DFT results

DyFe4Te4 (space group Cmmm) | r2SCAN | calculated density: 7.05 g cm⁻³ | formation energy ΔE_cp relative to the most competing phases: 251 meV atom⁻¹ | density of states at the Fermi level: 0.26 per eV per atom
monoclinic LaRhPdSn2 (space group P21/m), (102) surface plane | r2SCAN | work function: 4.06 eV
Al2CS (space group P-3m1), temperature: 300 | r2SCAN+rVV10 | r2SCAN-BTE phonon thermal conductivity at room temperature, maximised over all directions: 109.34 W/m·K | Tr(κ_L)/3 of the isotopically pure material at room temperature (BTE, r2SCAN functional): 75.23 W/m·K | four-phonon contribution to the total scattering rate of heat-carrying phonons at room temperature (BTE, r2SCAN): 3.1 % | cutoff MFP giving half of the total lattice thermal conductivity at room temperature by the BTE with the r2SCAN meta-GGA: 363.6 nm | κ_lat along the a axis at room temperature from the phonon Boltzmann equation in r2SCAN: 109.34 W/m·K | lattice thermal conductivity along the b axis at room temperature (BTE, r2SCAN): 109.34 W/m·K
B2 IrAl, spin-orbit: if heavy | the bands' velocities (r2SCAN, with PBEsol's spin-orbit correction) | unscreened plasma frequency ω_p from the r²SCAN functional: 3.97 eV
hexagonal CaTi3N4 (space group P63/mmc) | r2SCAN | rigidity modulus: 167 GPa | elastic modulus (E): 406 GPa
triclinic Ag5CuO8 (space group P-1) | r2SCAN+U | calculated density: 6.92 g cm⁻³ | formation energy ΔE_cp relative to the most competing phases: 33 meV atom⁻¹ | density of states at the Fermi level: 0.38 per eV per atom
LiSrCuSiS4 (space group Pc) | a fit to the RPA's screening (on r2SCAN's bands) | reciprocal screening length: 1.25 Å⁻¹
monoclinic MnV2F6 (space group C2/m), temperature: 300 | Boltzmann equation in r2SCAN+U | mode-averaged phonon linewidth normalized by frequency at room temperature in r2SCAN with a Hubbard U correction: 1.8 % | proportion of κ_lat due to intermode phonon tunnelling at room temperature (Boltzmann transport, r²SCAN+U): 3.69 %
monoclinic Ga2OF4 (space group P21/c) | r2SCAN | theoretical band-gap energy: 3.66 eV
cubic Lu3MgAs3Te (space group I-43m) | r2SCAN | magnetization M: 0.00 μB/atom
Re6OsIr (space group P-3m1), (01-11) surface | r2SCAN | work function: 5.09 eV
monoclinic In4GaN5 (space group P21), (001) surface plane | r2SCAN+rVV10 | surface energy: 1.77 J/m²